{"formula": "ordered BiSI0.75Cl0.25", "sg": "#156", "xc": "PET-OMat-S+D3(BJ) (machine-learned potential)", "volume [Å³ per atom]": 31.3}
{"formula": "Sc2ZnGeO6", "sg": "R3", "xc": "DFT (PBEsol)", "static permittivity": 19.4}
{"formula": "ordered Mg0.2Zn0.8O", "sg": "#119", "xc": "MACE-MPA-0 (machine-learned potential)", "bulk modulus [GPa]": 127}
{"formula": "Ge1 Pt1 V1", "sg": "#11", "case": "(100) in-plane biaxial strain of +3%", "xc": "rVV10", "density of states within about 0.2 eV of the Fermi level [states/eV per atom]": 0.615}
{"formula": "Au1 Bi1 O1 Te1", "sg": "#67", "case": "under 4.5 GPa", "xc": "PBEsol+D3(BJ)", "volume [Å³ per atom]": 19.5}
{"formula": "LiSrP", "sg": "P-6m2", "case": "+2.4% biaxial strain in the (11-20) plane", "xc": "DFT (PBEsol)", "volume [Å³ per atom]": 22.7}
{"formula": "GaB2P3", "sg": "P3m1", "xc": "r2SCAN meta-GGA", "lowest optical phonon at the zone centre (negative if imaginary) [cm⁻¹]": 114.9}
{"formula": "Co3 Fe1 Mg2 Sc6", "sg": "#107", "xc": "DFT (PBEsol)", "net moment [μB per atom]": 0.04}